According to hybrid DFT (HSE06), an O vacancy near the interface of SiO2 on 4H-SiC(1-100) (4.4 Å into the amorphous SiO2 from interface 1, at a site bonded to 2 Si) (remark: one site in one model; this method missed its lab check) has a transition level above valence band of 4H-SiC (+2/0) of 0.61 eV, a transition level below conduction band of 4H-SiC (+2/0) of 2.52 eV, a transition level above valence band of amorphous SiO2 (+2/0) of 2.88 eV and a transition level below conduction band of amorphous SiO2 (+2/0) of 4.59 eV.